First-principles data

Q: What does rev-vdW-DF2 give for the reaction CH3NH2* → CH3* + NH2* on Al/Ru-terminated RuAl(110) (remark: this method missed its lab check)?
A: The activation barrier relative to the adsorbed reactant is 2.08 eV and the apparent activation barrier, referenced to the gas-phase reactant is 0.84 eV.